Computed values

Q: What does r2SCAN give for a (1 0 0)-oriented InGaF4 surface in P2_1/c?
A: The γ_surf is 0.14 J/m^2.

Task: estimate the r2SCAN+rVV10 result for SrMg2As2 in P-3m1.
Answer: net magnetic moment μ 0.00 Bohr magnetons per atom

Task: estimate the r2SCAN+rVV10 result for CuNb7S16 in P2/c.
Answer: ρ 4.39 g cm⁻³, energy relative to competing phases 58 meV per atom, crystal binding energy relative to isolated atoms 5.26 eV per atom and electronic density of states at the Fermi level N(E_F) 0.22 per eV per atom

Task: estimate the r2SCAN result for a (0 1 0)-oriented CaTi4SiN3 surface in Cmcm.
Answer: γ_surf 0.54 J/m^2

Q: What does r2SCAN give for SbO(AsO4) in P2_12_12_1?
A: The ρ is 4.61 g cm⁻³, the energy relative to competing phases is -77 meV per atom and the crystal binding energy relative to isolated atoms is 4.19 eV per atom.

Task: estimate the r2SCAN result for a (2 1 1)-oriented Ni3IrN surface in Pm-3m.
Answer: γ_surf 2.11 J/m^2

Q: What does r2SCAN give for the (001) surface of CsGa4O(OH)3F8 in P1?
A: The γ_surf is 0.65 J/m^2.

Q: What does r2SCAN give for Li4WO5 in P-1?
A: The net magnetic moment μ is 0.00 Bohr magnetons per atom.

Q: What does r2SCAN+rVV10 give for Mg2BiI in I-42d?
A: The V/N is 36.8 A^3/atom.

Task: estimate the HSE06 result for La2ZnHfO6 in P2_1/c.
Answer: formation enthalpy -3.17 eV per atom

Q: What does r2SCAN give for a (0 0 1)-oriented CaHf4N6 surface in P2/m?
A: The VBM depth below vacuum is 1.82 eV.

Q: What does r2SCAN give for Hf4Tl2C3 in R-3m (non-spin-polarized)?
A: The ρ is 12.93 g cm⁻³, the crystal binding energy relative to isolated atoms is 6.60 eV per atom and the electronic density of states at the Fermi level N(E_F) is 0.303 per eV per atom.